{"compound": "Li", "space_group": "Fm-3m", "system": "(001) surface, 12.9 Å film", "method": "PBE", "density of states within about 0.2 eV of the Fermi level [states/eV per atom]": 0.507}
{"compound": "Si2GeSn", "space_group": "Pmma", "method": "LDA", "density of states within about 0.2 eV of the Fermi level [states/eV per atom]": 0.114}